DFT results

Within r2SCAN, sulfur replacing carbon (S(C)) (site 5 of 8) in rhombohedral TaNbC2 in R3m, #160 (x_S = 4.17%) is found to have a lattice constant a of 3.183 Å, a cell length c of 62.44 Å, a doped-site bond distance d_avg, averaged over the 6 nearest neighbours of 2.511 Å and a relative variation of the volume per atom of 2.094 %.
Within PBEsol, rhombohedral TmAl3B4O12 in R32, #155 is found to have a lattice constant a of 9.288 Å and a cell length c of 7.211 Å. When it is measured, a = 9.282, c = 7.218 Å (huntite).
Within r2SCAN, lead replacing gallium (Pb(Ga)) in tetragonal CaZn3Ga in I4mm, #107 (1 in every 5 substituted) is found to have a lattice constant a of 4.220 Å, a cell length c of 10.79 Å, a doped-site bond distance d_avg, averaged over the 5 nearest neighbours of 2.759 Å and a relative variation of the volume per atom of 3.045 %.
Al substituting for Zn (site 2 of 4) in MgHgZn4Te6 in P3m1 (6.25% Al) was studied in r2SCAN, where its lattice constant a equals 4.412 Å, its cell length c equals 21.89 Å, its doped-site bond distance d_avg, averaged over the 4 nearest neighbours equals 2.680 Å and its relative variation of the volume per atom equals 0.697 %.
Within HSE06, Tl substituting for Al in MgTiIrAl in F-43m (25% Tl) is found to have a lattice constant a of 6.262 Å, a doped-site bond distance d_avg, averaged over the 8 nearest neighbours of 2.795 Å and a relative variation of the volume per atom of 3.203 %.
Within HSE06, nickel replacing chromium (Ni(Cr)) in tetragonal Rb2CrH5 in P4/mmm, #123 (1 in every 4 substituted) (remark: not the ground state) is found to have a lattice constant a of 6.210 Å, a cell length c of 3.707 Å, a doped-site bond distance d_avg, averaged over the 6 nearest neighbours of 1.643 Å and a relative variation of the volume per atom of -1.778 %.
Within r2SCAN+D3(BJ), Be substituting for Sn in 2H-SnS2 in P-3m1 (1 in 9) is found to have a lattice constant a of 3.651 Å, a cell length c of 5.666 Å, a doped-site bond distance d_avg, averaged over the 6 nearest neighbours of 2.404 Å and a relative variation of the volume per atom of -5.241 %.
N substituting for O (site 2 of 2) in Mn3B2O6 in Pnnm (1 in 24) was studied in HSE06 (remark: not the ground state), where its lattice constant a equals 4.626 Å, its length of lattice vector b equals 5.664 Å, its cell length c equals 8.759 Å, its average nearest-neighbor distance at the doped site equals 1.443 Å and its relative variation of the volume per atom equals -0.503 %.
Within PBEsol, antimony replacing lead (Sb(Pb)) (site 1 of 2) in monoclinic Pb3Cd2S5 in C2/m, #12 (1 in every 9 substituted) is found to have a lattice constant a of 6.970 Å, a length of lattice vector b of 4.021 Å, a cell length c of 16.67 Å, a doped-site bond distance d_avg, averaged over the 6 nearest neighbours of 2.773 Å and a relative variation of the volume per atom of -0.284 %.
Within r2SCAN, hexagonal TiCu3 in P63/mmc, #194 is found to have a lattice constant a of 5.314 Å, a cell length c of 4.183 Å, a density of 7.743 g cm⁻³, a mean distance to the closest neighbouring atom of 2.581 Å and a shortest nearest-neighbor distance of 2.567 Å.
Ti3Ag in P4/nmm was studied in r2SCAN, where its lattice constant a equals 2.896 Å, its cell length c equals 16.43 Å, its density equals 6.062 g cm⁻³, its mean distance to the closest neighbouring atom equals 2.868 Å and its shortest nearest-neighbor distance equals 2.840 Å.
Within r2SCAN+rVV10, arsenic replacing sulfur (As(S)) (next to 1 Nb and 2 Ta) in orthorhombic TaNb2WS8 in Pmm2, #25 (1 in every 16 substituted) is found to have a lattice constant a of 3.304 Å, a length of lattice vector b of 12.36 Å, a cell length c of 5.719 Å, a doped-site bond distance d_avg, averaged over the 3 nearest neighbours of 2.585 Å and a relative variation of the volume per atom of 0.665 %.
Ti substituting for W (5-fold site) in La2W2O9 in P-1 (1 in 4) was studied in HSE06, where its lattice constant a equals 7.041 Å, its length of lattice vector b equals 7.438 Å, its cell length c equals 7.218 Å, its doped-site bond distance d_avg, averaged over the 5 nearest neighbours equals 1.883 Å and its relative variation of the volume per atom equals 0.645 %.
Lithium replacing mercury (Li(Hg)) (site 2 of 2) in trigonal CdHgTe2 in P3m1, #156 (1 in every 8 substituted) was studied in r2SCAN, where its lattice constant a equals 4.611 Å, its cell length c equals 15.17 Å, its doped-site bond distance d_avg, averaged over the 4 nearest neighbours equals 2.742 Å and its relative variation of the volume per atom equals -1.318 %.
Within r2SCAN, tetragonal Ti3IrRh2 in P4/mmm, #123 is found to have a lattice constant a of 2.938 Å and a cell length c of 10.26 Å.
Within r2SCAN+rVV10, chlorine replacing sulfur (Cl(S)) (site 1 of 2) in triclinic SnC2N2S2 in P-1, #2 (1 in every 8 substituted) is found to have a lattice constant a of 4.843 Å, a length of lattice vector b of 5.711 Å, a cell length c of 10.23 Å, an average nearest-neighbor distance at the doped site of 2.066 Å and a relative variation of the volume per atom of 0.819 %.
Zn substituting for Cu in SrCuIn3 in I4mm (1 in 5) was studied in PBEsol, where its lattice constant a equals 4.520 Å, its cell length c equals 11.92 Å, its doped-site bond distance d_avg, averaged over the 5 nearest neighbours equals 2.723 Å and its relative variation of the volume per atom equals 0.720 %.
Within r2SCAN, lead replacing germanium (Pb(Ge)) in orthorhombic Cd2GeAs4 in Pnma, #62 (1 in every 4 substituted) is found to have a lattice constant a of 7.319 Å, a length of lattice vector b of 7.587 Å, a cell length c of 12.79 Å, a doped-site bond distance d_avg, averaged over the 4 nearest neighbours of 2.696 Å and a relative variation of the volume per atom of 2.262 %.
orthorhombic Ba2Au4ZnGa3 in C222, #21 was studied in r2SCAN, where its lattice constant a equals 6.618 Å, its length of lattice vector b equals 6.626 Å and its cell length c equals 10.40 Å.
orthorhombic ZnHfO3 in Pnma, #62 was studied in r2SCAN, where its lattice constant a equals 5.393 Å, its length of lattice vector b equals 7.836 Å, its cell length c equals 5.308 Å, its density equals 8.643 g cm⁻³, its mean distance to the closest neighbouring atom equals 2.021 Å and its average distance from Hf to its 6 nearest neighbors equals 2.079 Å.
Niobium replacing molybdenum (Nb(Mo)) (site 3 of 3) in tetragonal WMo6 in I4/mmm, #139 (x_Nb = 8.33%) was studied in r2SCAN, where its lattice constant a equals 3.163 Å, its cell length c equals 22.16 Å, its doped-site bond distance d_avg, averaged over the 8 nearest neighbours equals 2.756 Å and its relative variation of the volume per atom equals 0.996 %.
monoclinic Ta2MoGe2Si4 in C2, #5 was studied in r2SCAN, where its lattice constant a equals 4.767 Å, its length of lattice vector b equals 8.358 Å, its cell length c equals 6.596 Å, its density equals 9.042 g cm⁻³, its mean distance to the closest neighbouring atom equals 2.564 Å and its cell angle beta (conventional cell) equals 90.11 °.
cubic LaAgInGa in F-43m, #216 was studied in r2SCAN, where its lattice constant a equals 7.188 Å.
Tin replacing gallium (Sn(Ga)) (site 2 of 2) in orthorhombic Ga3Al5As8 in Pmm2, #25 (1 in every 6 substituted) was studied in r2SCAN, where its lattice constant a equals 4.051 Å, its length of lattice vector b equals 8.091 Å, its cell length c equals 11.38 Å, its doped-site bond distance d_avg, averaged over the 4 nearest neighbours equals 2.647 Å and its relative variation of the volume per atom equals 2.092 %.
Within PBEsol, Hf substituting for Ni in L12 Ni3Fe in Pm-3m (1 in 24) is found to have a lattice constant a of 3.521 Å, a doped-site bond distance d_avg, averaged over the 12 nearest neighbours of 2.571 Å and a relative variation of the volume per atom of 2.761 %.
Carbon replacing selenium (C(Se)) in chalcopyrite CuAlSe2 (x_C = 5%) was studied in r2SCAN, where its lattice constant a equals 5.550 Å, its cell length c equals 10.92 Å, its doped-site bond distance d_avg, averaged over the 4 nearest neighbours equals 1.931 Å and its relative variation of the volume per atom equals -2.735 %.
Within r2SCAN, rhombohedral LaIrAl2 in R3m, #160 is found to have a lattice constant a of 4.366 Å, a cell length c of 16.01 Å, a density of 7.260 g cm⁻³, a mean distance to the closest neighbouring atom of 2.655 Å and a shortest nearest-neighbor distance of 2.529 Å.
Chlorine replacing oxygen (Cl(O)) (site 4 of 4) in monoclinic Ti3VO8 in P2/m, #10 (1 in every 32 substituted) was studied in HSE06, where its lattice constant a equals 4.617 Å, its length of lattice vector b equals 2.961 Å, its cell length c equals 9.256 Å, its doped-site bond distance d_avg, averaged over the 3 nearest neighbours equals 2.379 Å and its relative variation of the volume per atom equals 3.857 %.
Within r2SCAN, Se substituting for C (5-fold site) in rhombohedral Al4C3 in R-3m (1 in 27) is found to have a lattice constant a of 3.369 Å, a cell length c of 25.11 Å, a doped-site bond distance d_avg, averaged over the 5 nearest neighbours of 2.397 Å and a relative variation of the volume per atom of 2.532 %.
Within PBEsol, gold replacing palladium (Au(Pd)) (site 1 of 3) in tetragonal Pd3Al in P4/mbm, #127 (1 in every 24 substituted) is found to have a lattice constant a of 5.413 Å, a cell length c of 7.838 Å, a doped-site bond distance d_avg, averaged over the 12 nearest neighbours of 2.766 Å and a relative variation of the volume per atom of 0.520 %.
Iridium replacing ruthenium (Ir(Ru)) in tetragonal W2RuNi in P4/mmm, #123 (1 in every 8 substituted) was studied in r2SCAN, where its lattice constant a equals 3.809 Å, its cell length c equals 3.834 Å, its doped-site bond distance d_avg, averaged over the 12 nearest neighbours equals 2.704 Å and its relative variation of the volume per atom equals 0.140 %.
Ruthenium replacing iron (Ru(Fe)) in cubic perovskite SrFeO3 (1 in every 7 substituted) was studied in r2SCAN, where its lattice constant a equals 3.852 Å, its doped-site bond distance d_avg, averaged over the 6 nearest neighbours equals 1.943 Å and its relative variation of the volume per atom equals 1.967 %.